{"formula": "a-InGaZnO (In:Ga:Zn = 1:2:1)", "case": "In atom (bonded to 5 O; 3.81 Å from the defect) at an O vacancy (charge +2; the missing O was bonded to 2 Ga and 1 Zn; nearest metals Zn at 2.2 Å, Ga at 2.3 Å, Ga at 2.3 Å, Ga at 3.0 Å and Ga at 3.2 Å)", "xc": "LAK on r²SCAN geometries", "remark": "such values missed their lab check, which had only other elements; a learned potential made the glass; the sign means little, as η is near 1", "¹¹⁵In NMR quadrupolar coupling parameter C_Q [MHz]": -264}
{"formula": "a-InGaZnO (In:Ga:Zn = 4:2:3)", "case": "In atom (bonded to 5 O at 2.07 to 2.20 Å), defect-free, quenched sample 2", "xc": "DFT-r2SCAN", "remark": "such values missed their lab check, which had only other elements; a learned potential made the glass", "¹¹⁵In NMR quadrupolar coupling parameter C_Q [MHz]": -172, "η (EFG)": 0.66}